Simulation summary

Task: estimate the PBE0 result for ZrRuFeGe (F-43m).
Answer: calculated minimum direct energy gap 2.074 eV and median optical transition energy E_med 4.750 eV

Task: estimate the GGA-PBEsol result for Cu2CdSiSe2Te2 (Fmm2) (ε_biax = -1.5% in the (100) plane).
Answer: calculated minimum direct energy gap 0.211 eV

Q: What does mBEEF give for wurtzite CdS (+1% axial strain in the [1-100] direction)?
A: The calculated minimum direct energy gap is 1.867 eV.
As measured, unstrained CdS (wurtzite, P63mc) has a band gap of 2.5 eV.

Q: What does LDA give for SrCl2 (P-3m1)?
A: The calculated minimum direct energy gap is 4.869 eV.
As measured, SrCl2 (Fm-3m) has a band gap of 7.5 eV.

Q: What does MS-PBEl give for wadsleyite (Mg2SiO4) (ε_biax = +2.4% in the (001) plane)?
A: The calculated minimum direct energy gap is 5.141 eV.
As measured, unstrained Mg2SiO4 (forsterite, Pnma) has a band gap of 8.8 eV (298 K, approximate value).

Task: estimate the GGA-PBEsol result for Mg2Ge2Sb3P (C2).
Answer: calculated minimum direct energy gap 0.514 eV

Task: estimate the DSH+SOC result for C12H14N2O2S4 (P21/c).
Answer: calculated minimum direct energy gap 3.472 eV

Task: estimate the M06-SX result for Cs2ZnCdAs2 (P-4m2).
Answer: calculated minimum direct energy gap 0.641 eV

Task: estimate the LDA result for Mg2Zn3S4Se (Imm2).
Answer: calculated minimum direct energy gap 2.191 eV

Task: estimate the r²SCAN result for PtN2 (Pa-3) (-1.5% equibiaxial strain in (111), other strain components zero).
Answer: calculated minimum direct energy gap 2.077 eV

Task: estimate the r2SCAN+D4 result for CH6F6N3As (R-3m) (in the unit cell of CH6F6N3P).
Answer: calculated minimum direct energy gap 4.055 eV

Task: estimate the M06-SX result for Sc2CI2 (P-3m1) (ε_biax = -1.5% in the (0001) plane).
Answer: calculated minimum direct energy gap 2.106 eV